Computed values

| formula | case | functional | remark | result |
|---|---|---|---|---|
| carbon on the oxygen site with added hydrogen near the interface of a-HfO2 on a-InGaZnO4 | within non-crystalline InGaZnO4, 1.0 Å from interface no. 2 | HSE06 | one site in one model; the passivant doesn't stay bonded at the defect; this method missed its lab check | isotropic C-13 HFC of the atom with the most spin, q = +6 455.9 MHz |
| H-decorated V_Si near the SiO2/polar-face 4H-SiC interface | distance from interface 1 0.7 Å, within 4H-SiC, (0001) Si-face in contact with SiO2 | HSE06 | one site in one model; this method missed its lab check | isotropic C-13 HFC of the atom with the most spin, q = 0 94.3 MHz |
| V_Si near the Al2O3/4H-SiC(0001) interface | 5.9 Å from interface 1 toward the 4H-SiC bulk, Si face (0001) of 4H-SiC in contact with Al2O3, C-coordinated site, CN = 4 | HSE06 | one site in one model; this method missed its lab check | isotropic C-13 HFC of the atom with the most spin, q = -3 117.1 MHz |
| C on N's site with added H near the interface of pseudomorphic Al0.25Ga0.75N on GaN(0001) | 4.2 Å into the GaN from its (0001) gallium-face interface with Al0.25Ga0.75N (interface 1) | HSE06 | one site in one model; the passivant doesn't stay bonded at the defect; this method missed its lab check | isotropic C-13 HFC of the atom with the most spin, q = +1 34.6 MHz |
| carbon on the oxygen site with added hydrogen near the interface of a-Al2O3 on a-InGaZnO4 | within non-crystalline InGaZnO4, 0.1 Å from interface no. 2 | HSE06 | one site in one model; its depth differs with its charge; this method missed its lab check | isotropic C-13 HFC of the atom with the most spin, q = +2 31.7 MHz |